First-principles data

PtNi2Pb (I-4m2) was studied in HSE, where its electronic DOS in a window of about ±0.2 eV centered on the Fermi energy equals 0.427 states/eV per atom and its mean Fermi speed equals 6.256 10⁵ m/s.
BaAs2 (P21/m) (on the lattice of CaAs2) was studied in HSE (remark: doubtful: a control may not isolate what it is meant to, or may not be quite as described), where its electronic DOS in a window of about ±0.2 eV centered on the Fermi energy equals 0.083 states/eV per atom.
Within PET-OMat-S (machine-learned potential), Cd4SSe3 (R3m) (-2% biaxial strain in the (0001) plane) (remark: without LO-TO splitting) is found to have a highest optical phonon frequency at Γ of 264 1/cm.
Within r²SCAN, BeHg4Se5 (I-4, No. 82) (+2% biaxial strain in the (001) plane, other dimensions held) is found to have an average nearest-neighbor distance ⟨dNN⟩ of 2.491 angstrom, a min. Hg–1NN distance of 2.693 angstrom and a maximum first-shell bond length around mercury of 2.748 angstrom.
Within r²SCAN, Hf4Zr2TiCrN4 (Imm2, No. 44) is found to have a volume per atom of 14.6 Å³/atom.
Within PET-MAD-S 1.6 (machine-learned potential), Ag2TiCl6 (R-3, No. 148) is found to have an elastic stiffness c44 of 8.11 GPa, a Poisson's ratio (Hill) of 0.307, an aggregate compressional wave velocity VP of 2.712 km/s, a speed of sound (shear waves, polycrystal) of 1.430 km/s and a Debye temperature ΘD from the average sound velocity of 165.6 K.
LaPdMnGe2 (I-4m2, No. 119) (+1% biaxial strain in the (110) plane) was studied in HSE, where its lowest q = 0 optical phonon frequency ν_opt (minus sign if imaginary) equals 79.68 1/cm.
Cd2MgS2Te (P3m1, No. 156) was studied in PBEsol+D3, where its volume per atom equals 26.8 Å³/atom.
MgAu2SnSe3Te (Cm, No. 8) was studied in HSE, where its heat of formation equals -0.42 eV/atom.
AlB2-type chromium diboride (P6/mmm, No. 191) (+2.25% biaxial strain in the (11-20) plane) was studied in r²SCAN, where its magnetic moment equals 0.70 Bohr magnetons per atom.
ZrSe2 (zirconium diselenide) (R-3m, No. 166) was studied in rVV10, where its volume per atom equals 26.7 Å³/atom.
Within GGA-PBEsol, Fr5HBr4 (I4/m, No. 87) is found to have an isotropic shear modulus μ (Hill approximation) of 5.42 GPa, a Young's modulus (Voigt–Reuss–Hill average) of 13.94 GPa, an elastic stiffness c11 of 23.32 GPa, an elastic stiffness c12 of 5.88 GPa and an elastic stiffness c13 of 2.70 GPa.
GaBP2 (P-4m2, No. 115) (+2.4% biaxial strain in the (110) plane) was studied in DFT-LDA, where its E(ε) − E(0) equals 12.28 meV/atom and its mean in-plane normal stress in the tension-positive convention equals 5.228 GPa.
Ba4As9P3 (P1) was studied in HSE, where its volume per atom equals 28.0 Å³/atom.
CsCd2BO3Cl2 (R32) was studied in DFT-LDA, where its bulk modulus B equals 28 GPa.
Within SevenNet-0+D3(BJ) (machine-learned potential), Lu4S3O4 (Amm2, No. 38) (remark: without LO-TO splitting) is found to have a highest optical phonon frequency at Γ of 581 1/cm.
Within MACE-MPA-0 (machine-learned potential), AgNb3O8 (C2/c, No. 15) is found to have a heat of formation of -2.41 eV/atom.
Within mTASK, In3NPSb (P1, No. 1) is found to have an electronic DOS in a window of about ±0.4 eV centered on the Fermi energy of 0.065 states/eV per atom.
Within AM05, Ta4Nb3 (P6/mmm, No. 191) (-1.2% biaxial strain in the (0001) plane) is found to have an electronic DOS in a window of about ±0.2 eV centered on the Fermi energy of 0.893 states/eV per atom and a mean in-plane normal stress in the tension-positive convention of -4.190 GPa.
Within r²SCAN, Cs2SnCl5Br (I4mm, No. 107) (remark: doubtful) is found to have a hole effective mass (harmonic mean over directions) of 1.507 m₀.
AgGaSiSe4 (I-4) was studied in GGA-PBEsol, where its bulk modulus B equals 38 GPa.
Within HSE, Hf2CS (R-3m, No. 166) is found to have an electronic DOS in a window of about ±0.2 eV centered on the Fermi energy of 0.239 states/eV per atom and a mean Fermi speed of 4.763 10⁵ m/s.
Ni2Fe3 (Immm) was studied in GGA-PBEsol, where its electronic DOS in a window of about ±0.2 eV centered on the Fermi energy equals 0.909 states/eV per atom, its spin polarization near EF equals -31.34 %, its isotropic shear modulus μ (Hill approximation) equals 87.39 GPa, its Young's modulus (Voigt–Reuss–Hill average) equals 227.2 GPa, its maximum local spin moment equals 2.534 μ_B and its Poisson's ratio (Hill) equals 0.300. In the lab, Fe0.60Ni0.40 (alloy, Fm-3m) shows a shear modulus of 72 GPa (paramagnetic-state modulus). In the lab, Fe0.6Ni0.4 (alloy, Fm-3m) shows an ordered moment of 2.44 μB (polycrystal, for Fe, 298 K, disordered, neutron scattering).
Ca3SnSe4 (P4/mmm, No. 123) (-2.4% biaxial strain in the (001) plane, other dimensions held) was studied in HSE, where its average nearest-neighbor distance ⟨dNN⟩ equals 2.911 angstrom, its min. Se–1NN distance equals 2.911 angstrom and its maximum first-shell bond length around selenium equals 3.015 angstrom.
SrZnOTe (P63mc, No. 186) (-1.5% biaxial strain in the (10-10) plane) was studied in MACE-MPA-0 (machine-learned potential), where its E(ε) − E(0) equals 2.676 meV/atom and its mean in-plane normal stress in the tension-positive convention equals -1.221 GPa.
MgHg3Te4 (P-43m, No. 215) was studied in DFT-LDA, where its highest zone-center phonon frequency of the computed cell equals 255.3 1/cm.
AuSiAs (R3m, No. 160) (+3% uniaxial strain along [11-20]) was studied in DD-RSH-CAM, where its theoretical minimum direct band gap equals 1.866 eV.
WGe2 (tungsten digermanide) (I4/mmm, No. 139) (+0.75% uniaxial strain along [100]) was studied in r²SCAN, where its lowest q = 0 optical phonon frequency ν_opt (minus sign if imaginary) equals 165.0 1/cm.
HgZn5S3Se3 (P3m1, No. 156) was studied in Stillinger-Weber (force field), where its lowest q = 0 optical phonon frequency ν_opt (minus sign if imaginary) equals 36.61 1/cm.
Within PET-OMAD-S (machine-learned potential), Ga5Sn (Cmmm, No. 65) is found to have a heat of formation of 0.04 eV/atom.
Ti2Pt2PbSi (P-4m2, No. 115) was studied in GGA-PBEsol (remark: doubtful), where its mean high-frequency relative permittivity equals 21.07 and its n∞ (orientational average) equals 4.590.
Within GGA-PBEsol, Zr2Co2Ag (Immm) (+0.75% biaxial strain in the (001) plane) is found to have a lowest q = 0 optical phonon frequency ν_opt (minus sign if imaginary) of 110.6 1/cm.